DFT results

DFT (LDA) predicts that PuRu [Pm-3m] (remark: doubtful) has an electronic density of states near the Fermi level (within about 0.2 eV) of 2.572 states/eV per atom, a mean Fermi velocity ⟨vF⟩ of 1.594 10⁵ m/s, a DOS spin polarization near EF of 79.67 % and a maximum site-projected spin moment of 4.410 Bohr magnetons.